Computed values

When the (100) surface of LaIrGe2Si in I4mm (8.8 Å film) is calculated with r2SCAN+SOC, the work function is 4.17 eV.

When the (110) surface of FeSi in Pm-3m (13.5 Å film) is calculated with HSE06, the work function is 4.94 eV.